First-principles data

crystal & symmetry & case & theory & remark & result \\
\hline
orthorhombic zinc nickel oxide (Zn$_{2}$Ni$_{11}$O$_{13}$) & Immm, orthorhombic & (011) slab & r2SCAN+U & - & E$_{vac}$ − E$_{VBM}$ 4.6 eV \\
Mn2Co4GaGe & R-3m & (11-20) surface & PET-MAD, on structures that it relaxed and DFT didn't & on (11−20), with the saddle 0.69 eV below the gas & MLIP activation barrier E$_{a}$ for N$_{2}$ dissociation from the gas phase at MLIP-optimized geometries 0.00 eV \\
tetragonal cadmium zinc telluride (Cd$_{4}$ZnTe$_{5}$) & I$\bar{4}$, tetragonal & neutral zinc monovacancy & r2SCAN+rVV10 & - & net magnetic moment of the vacancy supercell relative to the pristine supercell 0.00 Bohr magnetons \\
(210) tetragonal barium titanate surface & - & - & the study of adsorption in HSE06+D4 (starting from r2SCAN's structures) & - & adsorption energy of oxygen from HSE06 with the D4 dispersion correction 2.79 eV \\
Sc3AgN & Imma & - & HSE06 & - & computed band gap 0.0 eV \\
monoclinic palladium gold boride (Pd$_{4}$AuB) & C2/m, monoclinic & (10$\bar{1}$) slab & RPBE & - & RPBE-calculated hydrogen adsorption energy ΔE_H* -0.14 eV \\
orthorhombic Ce$_{3}$SiS$_{2}$ & Immm, orthorhombic & - & r2SCAN+rVV10 & - & mean atomic volume 26 Å³/atom \\
monoclinic titanium tritelluride (TiTe$_{3}$) & P2$_{1}$/m, monoclinic & - & rev-vdW-DF2 & - & elongation of the equilibrium crystal shape 2.19; Wulff shape flatness 1.23; fractional area of the dominant set of symmetry-equivalent faces on the Wulff polyhedron 35 %; Wulff-averaged surface energy 0.32 J m-2; E$_{f}$ of a 5 nm nanoparticle -0.430 eV atom⁻¹; equilibrium morphology sphericity 0.83 \\
orthorhombic rubidium silver vanadium sulfide (Rb$_{2}$AgVS$_{4}$) & Fddd, orthorhombic & - & DD-RSH-CAM with spin-orbit coupling & - & computed DD-RSH-CAM minimum direct gap minus fundamental gap 0.24 eV \\
c-zirconium(IV) nitride & - & interstitial beryllium & r2SCAN & - & excess volume of the cell with one added Be atom over the pristine cell 16.3 Å^3; Δμ$_{tot}$ of the cell upon incorporation of a single Be atom 0.00 Bohr magnetons \\
orthorhombic niobium rhodium telluride (NbRhTe$_{5}$) & Cmcm, orthorhombic & - & r2SCAN+rVV10 & - & barrier height for layer gliding 3.54 meV/Å^2; sliding barrier ΔE$_{slide}$ (larger value if there are two inequivalent gaps) 3.54 meV/Å^2 \\
tetragonal CdIn$_{2}$GeN$_{4}$ & I$\bar{4}$2m, tetragonal & - & evGW0 from r2SCAN & - & minimum vertical QP gap in eigenvalue-only self-consistent GW with fixed W (evGW0) 1.07 eV \\
Sr2YbTaO6 & P21/c & - & r2SCAN & - & elongation of the equilibrium crystal shape 1.01; Wulff shape flatness 1.01; fractional area of the dominant set of symmetry-equivalent faces on the Wulff polyhedron 23 %; Wulff-averaged surface energy 1.28 J m-2; E$_{f}$ of a 5 nm nanoparticle -3.235 eV atom⁻¹; equilibrium morphology sphericity 0.94 \\
trigonal calcium iridium oxide (CaIr$_{2}$O$_{6}$) & P$\bar{3}$1m, trigonal & - & r2SCAN & - & density ρ 7.46 g cm⁻³; signed distance to the hull of all other phases (positive above) 15 meV atom⁻¹; cohesive energy E$_{c}$ 5.11 eV atom⁻¹ \\
(103) orthorhombic Ac$_{3}$P$_{2}$S surface & Immm, orthorhombic & - & r2SCAN & - & γ$_{surf}$ 0.7 J m-2 \\
orthorhombic silver mercury bromide (AgHgBr$_{3}$) & Cmc2$_{1}$, orthorhombic & - & optB86b-vdW & - & mean atomic volume 30 Å³/atom \\
rhombohedral tantalum niobium carbide (TaNbC$_{2}$) & R$\bar{3}$m, rhombohedral & - & r2SCAN+rVV10 & - & net magnetic moment μ 0.0 μB per atom \\
rhombohedral gallium aluminum oxide (GaAlO$_{3}$) & R32, rhombohedral & (10$\bar{1}$4) slab & r2SCAN & - & γ$_{surf}$ 1.7 J m-2 \\
orthorhombic lead hexafluorozirconate (PbZrF$_{6}$) & Cmme, orthorhombic & - & r2SCAN & - & computed band gap 5.6 eV \\
In8As7PS32 & I-4 & - & HSEsol & - & net magnetic moment μ 0.0 μB per atom \\
tetragonal copper cadmium tin telluride (Cu$_{2}$CdSnTe$_{4}$) & I$\bar{4}$2m, tetragonal & - & r2SCAN & - & computed minimum direct band gap 0.16 eV; computed E$_{g}$^SOC 0.00 eV \\
rhombohedral Sr-Ni-Ga compound Sr$_{2}$NiGa & R3m, rhombohedral & - & r2SCAN+rVV10 & - & net magnetic moment μ 0.0 μB per atom \\
Na3Ag3W2O6F6 & R-3 & - & DD-r2SCANH with spin-orbit coupling & - & E$_{g}$^dir − E$_{g}$ (DD-r2SCANH) 0.21 eV \\
orthorhombic calcium magnesium germanide (CaMgGe) & Pnma, orthorhombic & (112) slab & r2SCAN & - & γ$_{surf}$ 0.9 J m-2 \\
monoclinic strontium uranium nitride (Sr$_{4}$UN$_{4}$) & C2/m, monoclinic & - & r2SCAN+rVV10 & - & density ρ 5.90 g cm⁻³; signed distance to the hull of all other phases (positive above) 60 meV atom⁻¹; cohesive energy E$_{c}$ 4.80 eV atom⁻¹; N(E$_{F}$) 0.13 per eV per atom \\
orthorhombic titanium gallium carbide (Ti$_{6}$GaC$_{4}$) & Cmcm, orthorhombic & - & RPBE & - & RPBE-calculated nitrogen adsorption energy ΔE_N* -1.88 eV \\
orthorhombic barium lead telluride (BaPb$_{3}$Te$_{4}$) & Cmmm, orthorhombic & neutral lead monovacancy & r2SCAN+rVV10 & - & net magnetic moment of the vacancy supercell relative to the pristine supercell 0.00 Bohr magnetons \\
orthorhombic Zn$_{2}$AlO$_{2}$N & Cmc2$_{1}$, orthorhombic & - & G0W0 from r2SCAN, before the exciton & - & computed E$_{g}$ (G0W0, no excitonic correction) 3.85 eV \\
(0001) Ti$_{2}$ZnC MAX phase surface & - & - & r2SCAN & - & γ$_{surf}$ 1.8 J m-2 \\
alpha-PbO2-type magnesium hydride & - & - & HSE06 & - & computed band gap 4.7 eV \\
triclinic barium pyrovanadate (Ba$_{2}$V$_{2}$O$_{7}$) & P$\bar{1}$, triclinic & germanium-on-vanadium substitution & r2SCAN, against HSE06's band edges & - & defect donor level below the conduction band edge 4.63 eV; energy of the defect's acceptor level (E$_{VBM}$ = 0) 1.52 eV; deepest defect energy level (above the VBM or below the CBM, whichever is closer) 1.52 eV; photon energy ħω_max at the maximum of the defect emission band 2.66 eV; classical capture barrier 1.84 eV \\
monoclinic lead titanium oxide (PbTi$_{3}$O$_{7}$) & P2$_{1}$/m, monoclinic & (100) slab & the study of adsorption in HSE06 (starting from r2SCAN's structures) & - & CO adsorption energy (HSE06) -0.22 eV \\